{"formula": "GaAlP2", "sg": "R3m", "case": "+1.5% (0001) biaxial strain", "xc": "PBEsol", "energy relative to the unstrained cell [meV/atom]": 5.251, "mean in-plane stress, positive in tension [GPa]": 2.728}
{"formula": "Sc2Ni4BCSi2", "sg": "Amm2", "xc": "PBEsol", "volume [Å³/atom]": 11.4}
{"formula": "filled beta-cristobalite-type CsTaN2", "sg": "Fd-3m", "xc": "optB88-vdW", "remark": "without LO-TO splitting", "top optical phonon [cm-1]": 1110}
{"formula": "K2HgCl4", "sg": "C2/m", "xc": "PBEsol", "bulk modulus [GPa]": 19}
{"formula": "TiNb2Cr", "sg": "P4/mmm", "xc": "HSE06", "energy of formation [eV/atom]": 0.30}
{"formula": "Rb2NaBeF6", "sg": "Fm-3m", "xc": "HSE06", "energy of formation [eV/atom]": -2.50}
{"formula": "NbSnS2Se2", "sg": "P-6m2", "case": "at a pressure of 1.5 GPa", "xc": "TPSS", "theoretical band gap [eV]": 0.00}
{"formula": "In2WO6", "sg": "P-31m", "xc": "HSE12+SOC", "bulk modulus [GPa]": 226}
{"formula": "CdHgSn2S2", "sg": "Pm", "xc": "r2SCAN", "remark": "doubtful: it includes the strain energy of another functional's geometry", "energy of mixing from HgSnS and CdSnS in the P21/m structure [meV/atom]": 4.245}
{"formula": "Ba2CuAl2", "sg": "R-3m", "xc": "MACE-MPA-0 (machine-learned potential)", "volume [Å³/atom]": 34.3}
{"formula": "Zr2InN", "sg": "R-3m", "xc": "r2SCAN", "density of states within about 0.2 eV of the Fermi level [states/eV per atom]": 0.425, "mean Fermi velocity [10⁵ m/s]": 4.155, "Drude plasma energy (mean over directions) [eV]": 3.877, "Drude plasma energy (in the basal plane) [eV]": 3.942, "Drude plasma energy (along c) [eV]": 3.742, "resistivity times mean free path, ρλ (mean over directions) [10⁻¹⁶ Ω m²]": 17.74}
{"formula": "InGa2BSb3P", "sg": "Cm", "case": "+2% (010) biaxial strain", "xc": "HSE06", "theoretical band gap [eV]": 0.00}
{"formula": "Cs2ZnSnCl6", "sg": "Fm-3m", "xc": "DD-RSH-CAM", "theoretical band gap [eV]": 3.63}
{"formula": "MgPb4S5", "sg": "R3m", "xc": "PBEsol", "energy of formation [eV/atom]": -0.53}
{"formula": "W2Rh", "sg": "Fd-3m", "case": "on the lattice of Cr2Rh", "xc": "r2SCAN", "density of states within about 0.2 eV of the Fermi level [states/eV per atom]": 0.469}
{"formula": "Cu2MnGeSe3Te", "sg": "Cm", "xc": "PBEsol", "volume [Å³/atom]": 22.8}